r²SCAN run on BaAlGe (space group P-6m2) finished: volume = 28.4 Å³ per atom
r²SCAN run on Zr2TiN2 (space group C2/m) finished: volume = 13.5 Å³ per atom
r²SCAN run on CuCdAlS3 (space group Cm) finished: volume = 20.5 Å³ per atom
vdW-DF3-opt2 run on Mg2In2Se4S (space group P-3m1) finished: volume = 25.0 Å³ per atom
r²SCAN+rVV10 run on K2GdCl5 (space group Pnma) finished: volume = 26.2 Å³ per atom
r²SCAN run on Sr2MgIrO6 (space group I4/m) finished: volume = 12.2 Å³ per atom
r²SCAN+rVV10 run on Si2TeSe2 (space group Cc) finished: volume = 33.0 Å³ per atom
r²SCAN+rVV10 run on KPd2In3 (space group P6/mmm) finished: volume = 24.5 Å³ per atom
r²SCAN run on MoAlSi (space group I4mm) finished: volume = 14.3 Å³ per atom
r²SCAN+rVV10 run on Cd4BeTe5 (space group I-4) finished: volume = 31.7 Å³ per atom
r²SCAN run on Rb4BaOF4 (space group I4/m) finished: volume = 32.2 Å³ per atom
r²SCAN run on CaReN3 (space group C2/c) finished: volume = 15.5 Å³ per atom